Simulation summary

At the LAK on r2SCAN geometries level, an O atom (bonded to 2 In and 1 Ga at 1.88 to 2.20 Å) in low-density amorphous InGaZnO4 (4.75 g/cm³) (defect-free, quenched sample 2) (remark: such values missed their lab check; a learned potential made the glass) shows a quadrupole coupling C_Q of ¹⁷O of 4.72 MHz.